DFT results

[r²SCAN] ZnPbTe2 [P-4m2, tetragonal]: highest Gamma-point phonon wavenumber of the calculated cell = 153.7 cm-1
[HSE06] CuV2O6 [P-1], -0.5% uniaxial strain along [001]: longest V–neighbour distance in the first coordination sphere = 1.970 Å, strain averaged over the two transverse directions = 0.020 %
[PBEsol] Mg2NaInSe4 [Cm, monoclinic]: electron effective mass = 0.17 m0
[PET-OMAD-S (machine-learned potential)] HgO [R3m], on the lattice of CdO (remark: without LO-TO splitting): ω_max(Γ) = 397 cm-1
[LDA] NaCeOsH6 [F-43m], at 8 GPa: maximum spin magnetic moment on a single atom = 0.863 μB
[AM05] Ti4Pt4PbSi3 [I-42m] (remark: doubtful: it includes the strain energy of another functional's geometry): ΔEf = -0.82 eV atom⁻¹
[PBEsol] stannite Cu2MnGeSe4: single-crystal elastic constant C13 = 55.65 GPa, single-crystal elastic constant C33 = 84.42 GPa, single-crystal elastic constant C44 = 29.56 GPa, maximum spin magnetic moment on a single atom = 4.039 μB, VRH Poisson's ratio = 0.351, polycrystalline P-wave velocity = 4.187 km s⁻¹
[r²SCAN] Ti3MoAl2 [P-3m1, trigonal] (remark: doubtful): intrinsic resistivity at 300 K = 62.3 μΩ cm
[PET-OMAD-S (machine-learned potential)] In2Ga2P3Bi [R3m, rhombohedral] (remark: without LO-TO splitting): ω_max(Γ) = 348 cm-1
[HSE06] WMnFeAl [F-43m] (remark: without LO-TO splitting): ω_max(Γ) = 367 cm-1
[LDA] Rb2KTeH [P4/mmm, tetragonal]: V/N = 30.5 Å3/atom
[PBEsol] NiAuCu2Sn8 [I4/mmm]: softest optical mode frequency at q = 0 (negative if unstable) = 52.83 cm-1
[TM] Ti2MoNi [P4/mmm, tetragonal] (remark: doubtful): average band velocity magnitude at EF = 2.767 10⁵ m/s
[PBEsol] Cu3RhAl4 [Im-3m, cubic]: DOS near EF (about ±0.4 eV) = 0.229 states/eV per atom, polycrystalline shear modulus in the Voigt-Reuss-Hill approximation = 59.95 GPa, polycrystalline Young's modulus (Hill) = 159.2 GPa, highest Gamma-point phonon wavenumber of the calculated cell = 341.0 cm-1, VRH Poisson's ratio = 0.328
[r²SCAN] Sn3Si7 [R3m]: softest optical mode frequency at q = 0 (negative if unstable) = 45.03 cm-1
[PBEsol+SOC] anti-ThCr2Si2-type Gd2BiO2, +0.5% uniaxial strain along [001]: DOS near EF (about ±0.2 eV) = 0.153 states/eV per atom, maximum spin magnetic moment on a single atom = 6.724 μB, highest atom-resolved orbital moment mL in absolute value = 0.033 μB
[PBEsol] Mg2Sn4S5Se [Pmm2], on the lattice of Mg2Pb4S5Se (remark: doubtful: the gap is so narrow that the bands may be crossed or inverted): calculated band gap = 0.02 eV
[r²SCAN] Al4Se3S2 [C2/m, monoclinic]: DOS near EF (about ±0.2 eV) = 0.210 states/eV per atom
[LDA] CoMnCr4Se8 [F-43m, cubic] (remark: not the ground state; doubtful: the run may have ended in a false, metastable or unconverged electronic or spin state): magnetic moment = 0.00 μB/atom
[HISS] CrWPt10 [I4/mmm, tetragonal]: calculated band gap = 0.00 eV
[HSE06] MnHfSb2 [P-3m1, trigonal]: V/N = 24.1 Å3/atom
[PBEsol] GaAl3PAs3 [Cm, monoclinic], -1.5% biaxial strain in the (010) plane: V/N = 21.7 Å3/atom
[PBEsol] NbCoSi [F-43m]: electron effective mass = 0.21 m0
[LDA] Hf2WAu [P4/mmm]: single-crystal elastic constant C13 = 148.0 GPa, single-crystal elastic constant C33 = 221.9 GPa, single-crystal elastic constant C44 = 73.34 GPa, VRH Poisson's ratio = 0.353, polycrystalline P-wave velocity = 3.936 km s⁻¹, S-wave velocity of the polycrystalline material = 1.877 km s⁻¹